We ran r²SCAN on positive (interstitial-type) Frank partial with an Ag interstitial in Si [#227] (Burgers vector 1/3⟨111⟩, line along ⟨110⟩, fault plane (111), core structure: 5/7 ring, with every atom fourfold, one defect per 15.4 Å of line) (remark: not checked against measurements) and found that its transition level above the bulk valence band (+1/0, at the core) is 0.35 eV.

We ran HSE06 on r2SCAN geometries on P_Ga at the Ga core of the 30° Shockley partial dislocation in GaAs [#216] (Burgers vector 1/6⟨112⟩, line along ⟨110⟩, glide plane (111), core structure: glide set, with its core atoms paired along the line, one defect per 16.0 Å of line) (remark: not checked against measurements; includes the potential of a charged line, which depends on the cell) and found that its transition level above the bulk valence band (+2/+1, at the core) is 0.90 eV and its transition level above the bulk valence band (+1/0, at the core) is 0.97 eV.

When S_P at the P core of the 30° Shockley partial dislocation in InP [#216] (Burgers vector 1/6⟨112⟩, line along ⟨110⟩, glide plane (111), core structure: glide set, with its core atoms paired along the line, one defect per 16.7 Å of line) is calculated with HSE06 on r2SCAN geometries (remark: not checked against measurements; includes the potential of a charged line, which depends on the cell), the transition level above the bulk valence band (+1/-1, at the core) is 0.72 eV.